Computed values

crystal, space group, functional, result, measured
NbPd6In, P4/mmm, r2SCAN, calculated band gap 0.00 eV, -
Pb4La2O7, P-1, HSE06, calculated band gap 3.41 eV, -
olivine-type Mg2GeSe4, -, r2SCAN's bands fitted to HSE06's (with spin-orbit coupling), HSE06+SOC band gap of the bands used 2.30 eV, -
wurtzite MgTe, P63mc, HSE06+D3, calculated direct band gap 3.57 eV; mass density 3.94 g/cc; energy relative to competing phases 68 meV/atom, "band gap = 3.49 eV (β, wurtzite, direct), density = 3.86 g/cm³ (wurtzite, calculated (X-ray) density)"